crystal & space group & system & method & remark & result \\
\hline
amorphous phase of Ti₄₅Al₃₀N₂₅ & - & quenched from the melt & GGA-PBEsol & a learned potential made the glass & g(EF) 0.57 states/(eV atom) \\
amorphous phase of Ti₄₅W₃₀N₂₅ & - & quenched from the melt & GGA-PBEsol & its elements have begun to separate, so it may depend on the cell's size; a learned potential made the glass & g(EF) 0.68 states/(eV atom) \\
niobium disilicide & #180 & freestanding NW (wire axis ∥ [21̄1̄0], D = 1.08 nm), wire stoichiometry Nb₁₀Si₂₀, 30 atoms in the 1D unit cell & PBEsol on rescaled r2SCAN geometries & partly reconstructed from the ideal cut; functionals differ widely on its moments; its moments gain little, and may vanish with more k-points & Fermi-level DOS per atom 0.490 states/(eV atom) \\
amorphous Ta60C15N25 & - & melt-quenched & GGA-PBEsol & a learned potential made the glass & g(EF) 0.41 states/(eV atom) \\